Calculated properties

Within r²SCAN+rVV10, the (001) surface of Ca2NO3P (space group Pnma) is found to have a surface energy of 1.2 J/m2.

Within r²SCAN+rVV10, Ti4CoN2 (space group C2/m) is found to have a mean atomic volume of 12 Å3/atom.

A neutral vacant Fe site (Va_Fe) in FeNaO6Se2 (space group Pna2_1) (Fe-rich limit) was studied in r²SCAN+U, where its energy of formation equals 8.2 eV.

Within r²SCAN, the (001) surface of NbPd6Zn (space group P4/mmm) (remark: on the Pd side of (001), with the saddle 0.54 eV below the gas) is found to have a r2SCAN E_act for surface dissociation of H2S (gas-phase initial state) of 0.00 eV.

Within r²SCAN, M'-holmium tantalate is found to have a bulk elastic modulus of 164 GPa.

OSb2Se2 (space group C2/m) was studied in HSE06+D3, where its formation enthalpy equals -0.6 eV per atom.

Within r²SCAN+D4, tungsten nitride trichloride (space group P-1) is found to have a bulk elastic modulus of 13 GPa.

The (210) surface of Rb2Te3 (space group Pnma) was studied in r²SCAN+rVV10, where its surface energy equals 0.3 J/m2.

RuTa3W (space group Cmcm) was studied in r²SCAN, where its magnetic moment per atom equals 0.0 μB/atom.

Within r²SCAN, the Ni interstitial (Ni_i) in Ru7Ta (space group P-6m2) is found to have an Eb of one added Ni atom of -4.52 eV, a relaxation volume of one Ni interstitial of 18.2 Å³ and a net cell magnetic moment change ΔM for one added Ni atom of 0.00 Bohr magnetons.

Within r²SCAN+rVV10, with faces that a learned potential relaxed and DFT didn't, CeMgPd (space group P-62m) is found to have a formation energy of a 5 nm nanoparticle from MLIP-relaxed slabs (no DFT relaxation) of -0.354 eV per atom.

LiNO2·H2O (space group P21/c) was studied in G₀W₀@r²SCAN, where its theoretical fundamental band gap from G₀W₀ equals 7.47 eV.